{"formula": "TiBi2", "sg": "Fddd", "case": "(010) surface, 10.1 Å film", "xc": "PET-OMat-S (machine-learned potential)", "surface energy [J/m2]": 0.58}
{"formula": "CrRu5Al4", "sg": "P4/mmm", "case": "(110) surface, 8.4 Å film", "xc": "r2SCAN+rVV10", "remark": "doubtful: it includes the strain energy of another functional's geometry", "surface energy [J/m2]": 2.78}